Calculated properties

Task: estimate the DFT-HSE06 result for Pb2AlTaO6 (Fm-3m).
Answer: density 9.909 g/cm³, mean distance to the nearest neighbour 2.105 Å, lattice constant a 7.838 Å and mean distance from Pb to its 12 nearest neighbours 2.771 Å

Task: estimate the DFT-r2SCAN result for HfV3N4 (I4/mmm).
Answer: density 8.470 g/cm³, mean distance to the nearest neighbour 2.085 Å, lattice constant a 4.248 Å, lattice constant c 8.414 Å and mean distance from the V site to its 6 nearest neighbours 2.111 Å

Task: estimate the DFT-r2SCAN result for Cu<sub>3</sub>MoAs<sub>2</sub> (P-4m2).
Answer: density 8.248 g/cm³, mean distance to the nearest neighbour 2.459 Å, lattice constant a 3.801 Å, lattice constant c 6.082 Å and mean distance from the Mo site to its 12 nearest neighbours 2.659 Å

Q: What does HSE06+D3 give for palladium dioxide (P-3m1)?
A: The density is 6.688 g/cm³, the mean distance to the nearest neighbour is 1.990 Å, the lattice constant a is 3.024 Å, the lattice constant c is 4.338 Å and the mean distance from the Pd site to its 6 nearest neighbours is 1.990 Å.
Experimentally, PdO2 (rutile, P42/mnm) has a density of 7.44 g/cm³ (powder, pycnometric).